DFT results

O-terminated TiN(111) with 1 ML O on the sites of the next N layer and H on 1/3 of the O atoms, reaction O-H* + MoOCl4 → O-MoOCl3* + HCl, surface cell area 0.93 nm², p = 10 Pa
functional: transition-state theory on r²SCAN+rVV10
remark: not checked against measurements; with estimated vibrations
EA (Arrhenius) for volatile product desorption at 250 °C: 0.43 eV
log10(ν_des / s⁻¹) of the gaseous product at 250 °C: 15.0
log10[k_des(product) (s⁻¹)] at 250 °C: 10.8

a-SiO2 with an OH site density of 4.1 sites/nm², reaction [C4H9O3P]H* + Ru(EtCp)(dmpd) → [C4H9O3P]Ru(EtCp)* + Hdmpd (Ru(EtCp)(dmpd) = (2,4-dimethylpentadienyl)(ethylcyclopentadienyl)ruthenium) at a full inhibitor layer of butylphosphonic acid (bound by BuPO3H2 + OH* → PC4H10O3* + H2O; 3.4 per nm²), surface cell area 1.45 nm², p = 10 Pa
functional: transition-state theory on rev-vdW-DF2//r²SCAN+rVV10
remark: not checked against measurements; one patch of a glass that a learned potential made; the separated products may be too high; the slab has a lower form; with estimated vibrations
EA (Arrhenius) for volatile product desorption at 250 °C: 1.49 eV
log10[k_des(product) (s⁻¹)] at 250 °C: -0.2

NH2/NH-terminated amorphous Si3N4 (4.3 NH2/nm², 4.3 NH/nm²), reaction C6H5S* + H* → PhSH at a full inhibitor layer of benzenethiol (bound by PhSH + NH2* → C6H5S* + NH3; 3.4 per nm²), in-plane cell area 1.16 nm²
functional: transition-state theory on r²SCAN+rVV10
remark: this method missed its lab check on layers' densities and losses; its edge-sharing tetrahedra may be unusually reactive; one patch of a glass that a learned potential made; the slab has a lower form; with estimated vibrations
EA (Arrhenius) for volatile product desorption at 250 °C: 0.72 eV
log10(ν_des / s⁻¹) of the gaseous product at 250 °C: 16.8
log10[k_des(product) (s⁻¹)] at 250 °C: 9.9

a-HfO2 with an OH site density of 6.7 sites/nm², reaction O-H* + HfCp2Cl2 → O-Hf(C5H5)2Cl* + HCl (HfCp2Cl2 = dichlorobis(cyclopentadienyl)hafnium), surface cell area 1.19 nm², p = 10 Pa
functional: transition-state theory on r²SCAN+rVV10
remark: not checked against measurements; one patch of a glass that a learned potential made
EA (Arrhenius) for volatile product desorption at 250 °C: 0.45 eV
log10(ν_des / s⁻¹) of the gaseous product at 250 °C: 15.1
log10[k_des(product) (s⁻¹)] at 250 °C: 10.8

a-TiO2 with an OH site density of 4.1 sites/nm², reaction C4H10O3P* + H2 → BuPO3H2 + H* at a full inhibitor layer of butylphosphonic acid (bound by BuPO3H2 + OH* → PC4H10O3* + H2O; 3.4 per nm²), surface cell area 1.46 nm², p = 10 Pa
functional: transition-state theory on optB88-vdW//r²SCAN+rVV10
remark: r2SCAN+rVV10 missed its lab check on layers' densities and losses; one patch of a glass that a learned potential made
EA (Arrhenius) for volatile product desorption at 250 °C: 1.60 eV
log10[k_des(product) (s⁻¹)] at 250 °C: 5.3

a-Ta2O5 with an OH site density of 4.7 sites/nm², reaction O-H* + SiMe3(NMe2) → O-SiMe3* + HNMe2 (SiMe3(NMe2) = (dimethylamino)trimethylsilane), surface cell area 1.27 nm², p = 10 Pa
functional: transition-state theory on optB88-vdW//r²SCAN+rVV10
remark: not checked against measurements; one patch of a glass that a learned potential made; the slab has a lower form; with estimated vibrations
EA (Arrhenius) for volatile product desorption at 250 °C: 0.39 eV
log10[k_des(product) (s⁻¹)] at 250 °C: 11.4

bare Ru(0001), reaction C2H5O* + H2O → EtOH + OH* at a full inhibitor layer of ethanol (bound by EtOH → C2H5O* + ½ H2; 5.7 per nm²), 1.57 nm² cell, gas at 10 Pa
functional: transition-state theory on optB88-vdW//r²SCAN+rVV10
remark: r2SCAN+rVV10 missed its lab check on layers' densities and losses
EA (Arrhenius) for volatile product desorption at 250 °C: 0.67 eV
log10[k_des(product) (s⁻¹)] at 250 °C: 11.7

a-Al2O3 with an OH site density of 7.2 sites/nm², reaction [C2H3O2]* + Mo(cht)(CO)3 → [C2H3O2]Mo(cht)(CO)2* + CO (Mo(cht)(CO)3 = tricarbonyl(cycloheptatriene)molybdenum) at a full inhibitor layer of acetic acid (bound by AcOH + OH* → C2H3O2* + H2O; 5.4 per nm²), surface cell area 1.11 nm², p = 10 Pa
functional: transition-state theory on HSE06-D3(BJ)//r²SCAN+rVV10
remark: not checked against measurements; one patch of a glass that a learned potential made; the reference layer relaxed to a lower form; the slab has a lower form; with estimated vibrations
EA (Arrhenius) for volatile product desorption at 250 °C: 0.23 eV
log10[k_des(product) (s⁻¹)] at 250 °C: 12.1